First-principles data

| Formula | Symmetry | Case | Theory | Remark | Result |
|---|---|---|---|---|---|
| Pb2HfSnO6 | Pmm2 | +1.6% uniaxial strain along [100], other dimensions held | PET-OMAD-S (machine-learned potential) | - | energy relative to the unstrained cell 2.637 meV/atom; uniaxial stress, positive in tension 3.744 GPa |
| Hf4AuAgAl6 | C2/m, monoclinic | (001) biaxial strain, ε = -2% | DFT-PBEsol | doubtful | energy relative to the unstrained cell 13.15 meV/atom |
| cubic Laves phase LaNi2 | - | (110) biaxial strain, ε = -1% | PET-OMat-S (machine-learned potential) | - | energy relative to the unstrained cell 1.236 meV/atom; mean in-plane stress, positive in tension -1.228 GPa |
| CsAuSe | Cmcm | +2.25% biaxial strain in the (001) plane, other dimensions held | MACE-MPA-0 (machine-learned potential) | - | energy relative to the unstrained cell 2.097 meV/atom; mean in-plane stress, positive in tension 0.359 GPa |
| Ba3SrO4 | Pm-3m | +4.5% uniaxial strain along [001], other dimensions held | MACE-MPA-0 (machine-learned potential) | - | energy relative to the unstrained cell 13.26 meV/atom; uniaxial stress, positive in tension 4.074 GPa |
| ordered W0.25Mo0.75Se2 | P-6m2, hexagonal | -0.5% [1-100] uniaxial strain | PET-MAD-S 1.6+D3(BJ) (machine-learned potential) | - | energy relative to the unstrained cell 0.248 meV/atom; uniaxial stress, positive in tension -0.799 GPa |
| LuMnNi4In2 | R-3m | +1.6% biaxial strain in the (0001) plane | PET-OMat-S (machine-learned potential) | - | energy relative to the unstrained cell 5.030 meV/atom; mean in-plane stress, positive in tension 3.274 GPa |
| Si6C5Ge | Cm | -0.8% uniaxial strain along [001] | CHGNet 0.3.0 (machine-learned potential) | - | energy relative to the unstrained cell 0.385 meV/atom; uniaxial stress, positive in tension -1.218 GPa |
| ZrMoS4 | P-6m2, hexagonal | +1.6% [0001] uniaxial strain | PBE+D3(BJ) | - | energy relative to the unstrained cell 0.626 meV/atom; uniaxial stress, positive in tension 0.788 GPa |
| Cr2Fe2C | P4/mmm, tetragonal | +2% [001] uniaxial strain | DFT-PBE | doubtful | energy relative to the unstrained cell 6.523 meV/atom; uniaxial stress, positive in tension 10.41 GPa |
| ordered PbS0.2Te0.8 | I4/mmm, tetragonal | sheared by +2.25% between the [001] and [100] axes | GFN1-xTB (tight binding) | - | energy relative to the unstrained cell 0.596 meV/atom; shear stress 0.292 GPa |
| InGaAl2Se6 | R3, rhombohedral | -1% [11-20] uniaxial strain | WC | - | energy relative to the unstrained cell 0.621 meV/atom; uniaxial stress, positive in tension -0.897 GPa |